First-principles data

When Zr₃Te₄S₂ (No. 156) is calculated with r2SCAN+rVV10, the states at Fermi level with spin-orbit coupling is 0.14 per eV per atom.